orthorhombic CdH2 in Pbcn | PBEsol | directionally averaged hole effective mass (harmonic mean) 0.389 m₀ | GH 19.91 GPa | E_VRH 53.62 GPa | polycrystalline Poisson's ratio ν (Hill average) 0.346 | longitudinal wave speed cL in a polycrystal 3.883 km s⁻¹ | transverse wave speed cT in a polycrystalline solid 1.882 km s⁻¹